Simulation summary

| Compound | Space group | Case | Method | Theoretical band gap [eV] |
|---|---|---|---|---|
| HfNb3O8 | R-3m | (0001) plane strained biaxially by +2% | DFT-HSE06 | 0.00 |
| BaGe3S4 | Cmmm | - | HSEsol | 0.76 |
| UFeS3 | Cmcm | - | DFT-PBEsol | 0.00 |
| NbCoSe2 | P-4m2 | (001) plane strained biaxially by +2.4% | DFT-HSE06 | 0.00 |